Calculated properties

CdZnO₂ (space group Cm, no. 8), Cm-type order, 44% pairs of dissimilar atoms by PET-OMAD-S (machine-learned potential) => energy per atom referenced to the Cm-ordered phase with 61% unlike pairs 22.12 meV/atom
SnSiGe₂ (space group Cm, no. 8), Cm-type order, 44% pairs of dissimilar atoms by RPBE (remark: doubtful: it includes the strain energy of another functional's geometry) => energy per atom referenced to the Cm-ordered phase with 61% unlike pairs 15.59 meV/atom